Simulation summary

| Formula | System | Functional | Remark | Result |
|---|---|---|---|---|
| Al(N(CH3)2)F* → AlF* + N(CH3)2* on the Al/Ru-terminated RuAl(110) surface | - | r2SCAN+rVV10//rev-vdW-DF2 | the same calculation in rev-vdW-DF2 missed its lab check; the slab's lower magnetic state isn't used | E_TS − E_IS, with the adsorbed reactant as initial state 0.42 eV |
| reaction Rh(acac)(cod)* → Rh(cod)* + acac* on Rh(211) precovered with 7.9 O per nm² | 1.78 nm² cell, acac: acetylacetonate, cod: 1,5-cyclooctadiene | RPBE//rev-vdW-DF2 | the surface itself rearranges; only an estimate, as no saddle converged; the reactant is unbound in this method, so this means little | E_TS − E_IS, with the adsorbed reactant as initial state 0.78 eV |
| reaction Ir(MeCp)(cod)* → Ir(MeCp)* + cod* on Ir(100) | cod: 1,5-cyclooctadiene | optB88-vdW//rev-vdW-DF2 | the same calculation in rev-vdW-DF2 missed its lab check; the path may rise further; only an estimate, as no saddle converged | E_TS − E_IS, with the adsorbed reactant as initial state 1.62 eV; E_a,app (from the gas-phase reactant) -0.09 eV |
| reaction Ru(Me-amd)2(CO)2* → Ru(CH3NC(CH3)NCH2)(Me-amd)(CO)2* + H* on Ru(0001) precovered with 5.7 NH per nm² | 1.59 nm² cell, Me-amd: N,N'-dimethylacetamidinate | rev-vdW-DF2 | this method missed its lab check on clean surfaces' barriers | E_TS − E_IS, with the adsorbed reactant as initial state 0.43 eV; E_a,app (from the gas-phase reactant) -2.93 eV |
| reaction MoH2Cp2* → MoH2(Cp)* + (Cp)* on Mo(110) precovered with 4.6 NH per nm² | surface cell area 1.75 nm² | RPBE//rev-vdW-DF2 | an adsorbate's ring lies on the surface, and has nearly left its metal | E_TS − E_IS, with the adsorbed reactant as initial state 0.29 eV |
| reaction Ni(iPr-amd)2* → Ni(CH3CH(CH3)NC(CH2)NCH(CH3)CH3)(iPr-amd)* + H* on Ni/Si-terminated NiSi(111) precovered with 0.6 iPr-amd per nm² | 1.54 nm² cell, iPr-amd: N,N'-diisopropylacetamidinate | RPBE//rev-vdW-DF2 | the surface itself rearranges; the reactant is unbound in this method, so this means little | E_TS − E_IS, with the adsorbed reactant as initial state 1.38 eV |
| Si3H8* → SiH3SiH2SiH2* + H* on Si-terminated C54-TiSi2(111) with preadsorbed CH3 at 10.3 nm⁻² | surface cell area 1.36 nm² | RPBE//rev-vdW-DF2 | the surface itself rearranges; it may split as it lands; the layer has a lower arrangement that the search missed; the layer rearranges into a lower form than its reference; may include a further rebuilding of the surface; the barrier may be too low, as DFT didn't follow the whole path; the reactant is unbound in this method, so this means little | E_TS − E_IS, with the adsorbed reactant as initial state 2.13 eV |
| Al(acac)(CH3)* → Al(CH3)* + acac* on the Al-terminated NiAl(100) surface | acac: acetylacetonate | RPBE//rev-vdW-DF2 | - | E_TS − E_IS, with the adsorbed reactant as initial state 0.70 eV |
| reaction Hf(NH2)CpCl3* → Hf(NH2)CpCl2* + Cl* on Hf/N-terminated HfN(100) | - | rev-vdW-DF2 | this method missed its lab check | E_TS − E_IS, with the adsorbed reactant as initial state 0.46 eV |
| the reaction Co(acac)2* → Co(CH3C(O)CHC(CH2)O)(acac)* + H* on Si-terminated CoSi2(111) precovered with 2.7 acac per nm² | 1.49 nm² cell, acac: acetylacetonate | optB88-vdW//rev-vdW-DF2 | the same calculation in rev-vdW-DF2 missed its lab check on clean surfaces' barriers; an adsorbed state may be short-lived; the barrier may be far too high, as the path may not begin at the reactant's lowest pose; the surface itself rearranges; the layer rearranges into a higher form than its reference, and a lower one may exist; the search may have missed a lower arrangement of the layer | E_TS − E_IS, with the adsorbed reactant as initial state 1.93 eV |